We ran vdW-DF-cx on HfZr3Si2Ge2 (Pm) and found that its density of states within about 0.2 eV of the Fermi level is 0.230 states/eV per atom. When CuGe$_2$SnO$_5$ (P3m1, no. 156) is calculated with rev-vdW-DF2, the density of states within about 0.2 eV of the Fermi level is 0.246 states/eV per atom, the spin polarisation near the Fermi level is -32.31 % and the largest spin moment on one atom is 0.133 μB. We ran GGA-PBE on InGaPSb (Pm) (+1.5% biaxial strain in the (001) plane, other dimensions held) and found that its density of states within about 0.2 eV of the Fermi level is 0.081 states/eV per atom, its energy relative to the unstrained cell is 4.378 meV/atom and its mean in-plane stress, positive in tension is 1.666 GPa. When TiCrCSi (R3m, no. 160) (-4.5% axial strain in the [0001] direction) is calculated with r²SCAN, the density of states within about 0.2 eV of the Fermi level is 0.697 states/eV per atom, the mean Fermi velocity is 2.415 10⁵ m/s, the energy relative to the unstrained cell is 15.17 meV/atom and the uniaxial stress, positive in tension is -9.166 GPa. We ran WC on Mg$_4$VN$_4$ (P-43m, no. 215) and found that its density of states within about 0.2 eV of the Fermi level is 0.327 states/eV per atom, its spin polarisation near the Fermi level is 99.55 % and its largest spin moment on one atom is 0.952 μB. We ran GGA-PBEsol on ordered W$_{0.5}$Mo$_{0.5}$Sb (P-6m2, no. 187) (+1.6% biaxial strain parallel to (10-10)) and found that its density of states within about 0.2 eV of the Fermi level is 0.561 states/eV per atom and its mean Fermi velocity is 4.779 10⁵ m/s. When TlH (Fm-3m, no. 225) is calculated with GGA-PBEsol, the density of states within about 0.2 eV of the Fermi level is 0.252 states/eV per atom and the mean Fermi velocity is 11.33 10⁵ m/s. We ran GGA-PBE on Ti$_3$Te$_4$ (C2/m, no. 12) (+0.5% biaxial strain parallel to (001)) and found that its density of states within about 0.2 eV of the Fermi level is 0.955 states/eV per atom, its energy relative to the unstrained cell is 0.427 meV/atom and its mean in-plane stress, positive in tension is 0.560 GPa. We ran PBE+D3 on BaSrCd$_4$Si$_4$ (Cm, no. 8) (+3% biaxial strain parallel to (001), zero out-of-plane strain) (remark: doubtful) and found that its density of states within about 0.2 eV of the Fermi level is 0.311 states/eV per atom. When gamma-titanium aluminide is calculated with GGA-PBE, the density of states within about 0.2 eV of the Fermi level is 0.907 states/eV per atom, the mean Fermi velocity is 3.696 10⁵ m/s, the shear modulus (Hill average) is 69.28 GPa, the Young's modulus (Hill average) is 173.1 GPa, the elastic constant C11 is 196.9 GPa and the elastic constant C12 is 64.62 GPa. Measurements on TiAl (γ, P4/mmm) find a shear modulus of 75.7 GPa (298 K) and a Young's modulus of 175 GPa. We ran GGA-PBE on CoRhNiAl3 (P4mm) and found that its density of states within about 0.2 eV of the Fermi level is 0.421 states/eV per atom, its spin polarisation near the Fermi level is 15.50 % and its largest spin moment on one atom is 0.462 μB. We ran GGA-PBEsol on Sr$_2$CeWS$_6$ (P4/mmm, no. 123) (at a pressure of 8 GPa) (remark: doubtful) and found that its density of states within about 0.2 eV of the Fermi level is 0.387 states/eV per atom and its largest spin moment on one atom is 0.000 μB. We ran RPBE on Sr₂HfRuO₆ (No. 87) (-1% biaxial strain in the (100) plane) and found that its density of states within about 0.2 eV of the Fermi level is 0.283 states/eV per atom, its spin polarisation near the Fermi level is -98.96 %, its largest spin moment on one atom is 1.368 μB, its energy relative to the unstrained cell is 2.504 meV/atom and its mean in-plane stress, positive in tension is -3.021 GPa. We ran DFT-LDA on HfTaS₃Se (No. 156) (-2.25% uniaxial strain along [1-100]) and found that its density of states within about 0.2 eV of the Fermi level is 0.363 states/eV per atom. When PdCoNi$_6$ (P4/mmm, no. 123) is calculated with GGA-PBE, the density of states within about 0.2 eV of the Fermi level is 1.368 states/eV per atom, the spin polarisation near the Fermi level is -74.81 % and the largest spin moment on one atom is 1.775 μB. When CuAl$_2$CGe (P3m1, no. 156) is calculated with GGA-PBE, the density of states within about 0.2 eV of the Fermi level is 0.253 states/eV per atom.